First-principles data

formula	symmetry	case	method	remark	result
AgHg2InS4	Cm	-	DFT-PBEsol	-	formation enthalpy -0.30 eV atom⁻¹
TiMo3Te8	Cm	I at the Te position (ITe) (site 1 of 4), 1 in 16	r2SCAN+rVV10	-	substitution energy E_sub -0.64 eV
TaMo3Ge7Si	Pm	neutral Ge-site vacancy (VGe) (next to 5 Ge and 5 Mo), 24-atom cell, from the pure elements	r2SCAN+SOC	doubtful: it includes the strain energy of another functional's geometry	formation enthalpy 3.30 eV
Zr4Pd3PtSnGeSi2	Cm	-	DFT-HSE06	-	formation enthalpy -1.00 eV atom⁻¹
YRuP	P-62m	neutral interstitial H (H(i)), 27-atom cell, from the pure elements	vdW-DF3-opt1	doubtful: it includes the strain energy of another functional's geometry	formation enthalpy 0.06 eV
Mn3Co	Fm-3m	Fe at the Mn position (FeMn) (next to 8 Mn), 1 in 24	DFT-PBEsol	doubtful	substitution energy E_sub -0.13 eV
Zr2Fe3Si	P63/mmc	(10-10) face, 12.8 Å film	DFT-PBEsol	-	magnetic moment per atom 0.70 μB per atom
BeHg3S4	P1	-	DFT-r2SCAN	-	computed largest gap near EF 0.544 eV; computed gap between the highest occupied and lowest unoccupied levels 0.544 eV
Co5Se8	I-4m2	neutral Co-site vacancy (VCo) (6-fold site), 26-atom cell	mBEEF	-	mean density of states in a window of roughly ±0.4 eV centred on EF 0.459 states/eV per atom
TaMnPd6	P4/mmm	Hf at the Ta position (HfTa), 1 in 4	DFT-PBEsol	-	lattice parameter along the a axis 3.897 angstrom; unit-cell edge length c 7.763 angstrom; mean distance between the dopant and its 12 nearest neighbours 2.768 angstrom; volume change per atom 0.407 %
Hf2S	P63/mmc	F at the S position (FS), 1 in 8	DFT-HSE06	-	mean density of states in a window of roughly ±0.4 eV centred on EF 0.409 states/eV per atom
Nb2Cr3Si	P63/mmc	Ge at the Si position (GeSi), 1 in 6	DFT-r2SCAN	-	mean density of states in a window of roughly ±0.4 eV centred on EF 0.517 states/eV per atom
CdZn7Te8	Cm	In substituting for Zn (site 6 of 7), 1 in 21	DFT-HSE06	-	computed largest gap near EF 1.456 eV; computed gap between the highest occupied and lowest unoccupied levels 0.000 eV
Mg5TiIr6	Immm	(001) surface, 13.0 Å film	HISS	doubtful: it includes the strain energy of another functional's geometry	surface energy γ 1.94 J m-2
Li2NbOsO6	R-3	V substituting for Os, 1 in 4	DFT-PBEsol	not the ground state; doubtful	substitution energy E_sub -4.84 eV
Hf2ZrNbN4	R-3m	(11-20) face, 4.7 Å film	r2SCAN+D3(BJ)	-	computed band gap Eg 0.00 eV